Simulation summary

With r²SCAN, we obtain for L10 MnPt a rms displacement along one axis at 0 K (Mn) of 0.040 Å and a rms displacement along one axis at 0 K (Pt) of 0.029 Å. Calculations on tetragonal CuMnTeO6 in P4_2nm with r2SCAN+U yield a rms displacement along one axis at 0 K (Cu) of 0.037 Å, a rms displacement along one axis at 0 K (Mn) of 0.035 Å, a rms displacement along one axis at 0 K (Te) of 0.028 Å and a rms displacement along one axis at 0 K (O) of 0.054 Å. Calculations on Rb2MnO4 in Pnma with r2SCAN+U yield a rms displacement along one axis at 0 K (Rb) of 0.053 Å, a rms displacement along one axis at 0 K (Mn) of 0.045 Å and a rms displacement along one axis at 0 K (O) of 0.076 Å. Calculations on hexagonal Sc6NiTe2 in P-62m with r²SCAN yield a rms displacement along one axis at 0 K (Sc) of 0.050 Å, a rms displacement along one axis at 0 K (Ni) of 0.058 Å and a rms displacement along one axis at 0 K (Te) of 0.036 Å. Calculations on InNbTeO5(TeO3) in Pca21 with r²SCAN yield a rms displacement along one axis at 0 K (In) of 0.036 Å, a rms displacement along one axis at 0 K (Nb) of 0.033 Å, a rms displacement along one axis at 0 K (Te) of 0.033 Å and a rms displacement along one axis at 0 K (O) of 0.060 Å. Calculations on monoclinic Tm(OH)2Cl in P2_1/m with r2SCAN+rVV10 yield a rms displacement along one axis at 0 K (Tm) of 0.032 Å, a rms displacement along one axis at 0 K (O) of 0.056 Å, a rms displacement along one axis at 0 K (H) of 0.137 Å and a rms displacement along one axis at 0 K (Cl) of 0.055 Å. With r²SCAN, we obtain for triclinic AgSn4(PO4)6 in P-1 a rms displacement along one axis at 0 K (Ag) of 0.043 Å, a rms displacement along one axis at 0 K (Sn) of 0.032 Å, a rms displacement along one axis at 0 K (P) of 0.040 Å and a rms displacement along one axis at 0 K (O) of 0.061 Å. With r²SCAN, we obtain for tetragonal YPd2O4 in I4_1/a a rms displacement along one axis at 0 K (Y) of 0.036 Å, a rms displacement along one axis at 0 K (Pd) of 0.032 Å and a rms displacement along one axis at 0 K (O) of 0.052 Å. Calculations on orthorhombic LaNiIn4 in Cmcm with r²SCAN yield a rms displacement along one axis at 0 K (La) of 0.038 Å, a rms displacement along one axis at 0 K (Ni) of 0.046 Å and a rms displacement along one axis at 0 K (In) of 0.041 Å. With r²SCAN, we obtain for orthorhombic Pd3S in Cmcm a rms displacement along one axis at 0 K (Pd) of 0.040 Å and a rms displacement along one axis at 0 K (S) of 0.047 Å. Calculations on tetragonal DyBi2O4Cl in P4/mmm with r²SCAN yield a rms displacement along one axis at 0 K (Dy) of 0.031 Å, a rms displacement along one axis at 0 K (Bi) of 0.030 Å, a rms displacement along one axis at 0 K (O) of 0.055 Å and a rms displacement along one axis at 0 K (Cl) of 0.065 Å. Calculations on tetragonal Zn2OSe in I-42d with r²SCAN yield a rms displacement along one axis at 0 K (Zn) of 0.046 Å, a rms displacement along one axis at 0 K (O) of 0.055 Å and a rms displacement along one axis at 0 K (Se) of 0.041 Å. Calculations on orthorhombic SrPdIn4 in Cmcm with r²SCAN yield a rms displacement along one axis at 0 K (Sr) of 0.045 Å, a rms displacement along one axis at 0 K (Pd) of 0.041 Å and a rms displacement along one axis at 0 K (In) of 0.044 Å. Calculations on monoclinic FeAsP in P2_1/c with r²SCAN yield a rms displacement along one axis at 0 K (Fe) of 0.034 Å, a rms displacement along one axis at 0 K (As) of 0.034 Å and a rms displacement along one axis at 0 K (P) of 0.042 Å. Calculations on monoclinic K4Be3O5 in C2/c with r²SCAN yield a rms displacement along one axis at 0 K (K) of 0.061 Å, a rms displacement along one axis at 0 K (Be) of 0.063 Å and a rms displacement along one axis at 0 K (O) of 0.067 Å. With r2SCAN+U+rVV10, we obtain for molysite (FeCl3) in R-3 a rms displacement along one axis at 0 K (Fe) of 0.049 Å and a rms displacement along one axis at 0 K (Cl) of 0.058 Å.